Simulation summary

With PET-OMAD-S (machine-learned potential), we obtain for Pb2Ge3 [R3m] a Hill-averaged shear modulus GH of 17.34 GPa, an E_Hill of 45.89 GPa, an elastic constant C11 of 70.63 GPa, an elastic constant C12 of 32.57 GPa, an elastic constant C13 of 25.89 GPa and an elastic constant C33 of 80.31 GPa.
With MACE-MPA-0 (machine-learned potential), we obtain for W2IrAg [Pmmm] a Hill-averaged shear modulus GH of 106.9 GPa, an E_Hill of 285.8 GPa, a Poisson's ratio from the Hill-averaged bulk and shear moduli of 0.337, a polycrystalline longitudinal sound velocity of 4.945 km s⁻¹, a S-wave velocity of the polycrystalline material of 2.450 km s⁻¹ and a Debye temperature from elastic constants of 327.9 K.
With PET-MAD-S 1.6 (machine-learned potential), we obtain for BaScCuSe3 [Cmcm] a Hill-averaged shear modulus GH of 30.88 GPa, an E_Hill of 77.39 GPa, a Poisson's ratio from the Hill-averaged bulk and shear moduli of 0.253, a polycrystalline longitudinal sound velocity of 4.111 km s⁻¹, a S-wave velocity of the polycrystalline material of 2.364 km s⁻¹ and a Debye temperature from elastic constants of 270.3 K.
With PET-OMAD-S (machine-learned potential), we obtain for TiNb3B4 [Pmm2] a Hill-averaged shear modulus GH of 171.8 GPa, an E_Hill of 409.1 GPa, a Poisson's ratio from the Hill-averaged bulk and shear moduli of 0.190, a polycrystalline longitudinal sound velocity of 8.029 km s⁻¹, a S-wave velocity of the polycrystalline material of 4.965 km s⁻¹ and a Debye temperature from elastic constants of 732.7 K.
With DFT-PBEsol, we obtain for Al6Pb5 [R-3c] a Hill-averaged shear modulus GH of 16.33 GPa, an E_Hill of 43.36 GPa, an elastic constant C11 of 59.85 GPa, an elastic constant C12 of 28.51 GPa, an elastic constant C13 of 30.09 GPa and an elastic constant C33 of 84.74 GPa.
Calculations on CdHg3Se2STe [Cm] with DFT-PBEsol yield a Hill-averaged shear modulus GH of 13.77 GPa, an E_Hill of 37.84 GPa, a highest zone-center phonon frequency of the computed cell of 245.7 cm^-1, an energy of mixing ΔE_mix (reference states: CdHg3Se3Te and CdHg3S3Te, both in space group R3m) of 1.960 meV per atom, a Poisson's ratio from the Hill-averaged bulk and shear moduli of 0.374 and a polycrystalline longitudinal sound velocity of 3.050 km s⁻¹.
With PET-OMat-S (machine-learned potential), we obtain for Nb6VZn [I4/mmm] a Hill-averaged shear modulus GH of 16.76 GPa, an E_Hill of 48.54 GPa, an elastic constant C11 of 190.4 GPa, an elastic constant C12 of 142.5 GPa, an elastic constant C13 of 135.4 GPa and an elastic constant C33 of 193.4 GPa.
With DFT-PBEsol, we obtain for ordered Hg0.25Zn0.75S0.25Te0.75 [R3m] a Hill-averaged shear modulus GH of 20.03 GPa, an E_Hill of 53.10 GPa, an elastic constant C11 of 77.58 GPa, an elastic constant C12 of 35.89 GPa, an elastic constant C13 of 33.25 GPa and an elastic constant C33 of 97.27 GPa.
Calculations on K2MgI4 [I4/mmm] with PET-MAD-S 1.6 (machine-learned potential) yield a Hill-averaged shear modulus GH of 6.76 GPa, an E_Hill of 17.50 GPa, an elastic constant C11 of 27.44 GPa, an elastic constant C12 of 5.29 GPa, an elastic constant C13 of 9.16 GPa and an elastic constant C33 of 26.44 GPa.
Calculations on AlInGa4P2As4 [C222] with PET-OMat-S+D3(BJ) (machine-learned potential) yield a Hill-averaged shear modulus GH of 37.59 GPa, an E_Hill of 95.37 GPa, a highest zone-center phonon frequency of the computed cell of 379.3 cm^-1, an energy of mixing ΔE_mix (reference states: InGa2PAs2 and AlGa2PAs2, both in space group I-4m2) of 0.357 meV per atom, a Poisson's ratio from the Hill-averaged bulk and shear moduli of 0.269 and a Vickers hardness HV from an empirical formula of 5.676 GPa.
With DFT-PBEsol, we obtain for CaAl2P2 [R-3m] a Hill-averaged shear modulus GH of 45.88 GPa, an E_Hill of 113.3 GPa, an elastic constant C11 of 145.2 GPa, an elastic constant C12 of 34.03 GPa, an elastic constant C13 of 38.62 GPa and an elastic constant C33 of 127.1 GPa.
With MACE-MPA-0 (machine-learned potential), we obtain for TiRuRh2 [P4/mmm] a Hill-averaged shear modulus GH of 105.9 GPa, an E_Hill of 275.0 GPa, an elastic constant C11 of 315.6 GPa, an elastic constant C12 of 186.9 GPa, an elastic constant C13 of 174.7 GPa and an elastic constant C33 of 343.7 GPa.